We ran HSEsol on the (1 0 1) surface of MgSc4Al5 in P4/mmm (slab thickness = 12.5 Å) (remark: doubtful: it includes the strain energy of another functional's geometry) and found that its γ_surf is 1.53 J m-2.
We ran MS0 on the Al_i (q = 0) defect in In3AlAsSb3 in C2 (48-atom supercell, elemental reference states) (remark: doubtful: it includes the strain energy of another functional's geometry) and found that its formation enthalpy is 1.86 eV.
We ran DFT (PBEsol) on the (11-20) surface of CoPd4Ni3 in P3m1 (slab thickness = 6.6 Å) and found that its WF is 4.74 eV.
We ran DFT-LDA on the Hg_In defect in indium nitride in F-43m (1 in every 16 substituted) and found that its calculated HOMO-LUMO energy gap ΔEHL is 0.000 eV.
When the V_Zn (q = 0) defect (next to 1 As and 3 Br) in Zn3AsBr2I in Pm (28-atom supercell, elemental reference states) is calculated with SevenNet-l3i5 (machine-learned potential), the formation enthalpy is 1.43 eV.
When the Sb_Si defect in chalcopyrite magnesium silicon arsenide (1 in every 16 substituted) is calculated with DFT-LDA (remark: doubtful: it includes the strain energy of another functional's geometry), the substitutional energy is 1.58 eV.
When RhPdNiAl in F-43m is calculated with PBEsol+SOC, the DOS within ~0.2 eV of EF is 1.207 states/eV per atom, the max. atomic spin moment ms is 0.514 μB and the max. abs. orbital moment on a single atom is 0.076 μB.
When a neutral S vacancy (site 1 of 2) in Hf3S4Se2 in P31m (27-atom cell, from the pure elements) is calculated with r2SCAN+D3(BJ), the formation enthalpy is 4.57 eV.
We ran PBEsol+DMFT on a neutral Co-on-Pd antisite in Co3Pd in P4/mmm (32-atom cell) and found that its largest local d moment surviving at long times in the paramagnet is 1.467 μB and its largest instantaneous d-shell magnetic moment is 1.839 μB.
When Mo5WFe2S8 in P1 is calculated with DFT (PBEsol), the ΔEf is -0.62 eV per atom.
When a freestanding sheet of RhTeBr in P3m1 (2L) is calculated with HISS (remark: doubtful), the valence band maximum below the vacuum level is 5.72 eV.
We ran DFT (PBEsol) on SrMg6Zn4 in P-6m2 and found that its DOS within ~0.4 eV of EF is 0.377 states/eV per atom.
When Sc3CuCd3Si2 in P-62m is calculated with DFT (r2SCAN), the ΔEf is -0.47 eV per atom.
When the Ga_P (q = 0) defect in Ga4N2PSb in Pmm2 (32-atom simulation cell) is calculated with DFT (r2SCAN), the DOS within ~0.4 eV of EF is 0.132 states/eV per atom.
We ran DFT (r2SCAN) on HgAl2Se2 in C2/m and found that its volume is 28.1 Å^3/atom.
When the P_N defect in Ca2PtAuN in P4/mmm (1 in every 8 substituted) is calculated with DFT (r2SCAN), the unit cell dimension a is 5.044 angstrom, the unit-cell parameter c is 3.920 angstrom, the mean distance between the dopant and its 2 nearest neighbours is 2.175 angstrom and the ΔV/V (per-atom volumes) is 3.814 %.